First-principles data

| crystal | symmetry | system | method | result |
|---|---|---|---|---|
| Mg2Zn3Ga | No. 194 | (0001) slab, another termination | DFT (r2SCAN) | surface energy 0.8 J/m2 |
| Ag3Sc2V3O12 | No. 230 | temperature: 300 | DFT (r2SCAN) | lattice thermal conductivity along c at 300 K by the Boltzmann equation in r2SCAN 1.18 W/(m K) |
| Ba3Be4Si4B4O21 | No. 7 | - | r²SCAN, of the electrons alone, at long wavelengths | birefringence 0.009; refractive index 1.729 |
| LiScS2 | No. 186 | - | r²SCAN+rVV10 | net moment 0.0 μB/atom |